Calculated properties

DFT (r2SCAN) gives Au7La2Sb3 (#12) (treated as non-magnetic) a formation energy per atom of -0.56 eV/atom.
As measured, MnNaCl3 (R-3) has a density of 2.62 g/cm³ (ilmenite type, 293 K, immersion in toluene). r2SCAN+rVV10 gives MnNaCl3 (#148) a ρ of 2.70 g/cm³, a signed distance to the hull of all other phases (positive above) of 5 meV per atom and an energy of cohesion of 3.56 eV/atom.